First-principles data

AlMg2NaSe4 (Pmn21) | DD-r2SCANH with spin-orbit coupling | Eg^dir − Eg (DD-r2SCANH) 0.00 eV
Cd2GaF7 (C2/m) | DD-r2SCANH with spin-orbit coupling | Eg^dir − Eg (DD-r2SCANH) 0.04 eV
In3CuSe5 (P1) | DD-r2SCANH with spin-orbit coupling | Eg^dir − Eg (DD-r2SCANH) 0.00 eV
TiSc2O5 (Cmc21) | DD-r2SCANH | Eg^dir − Eg (DD-r2SCANH) 0.04 eV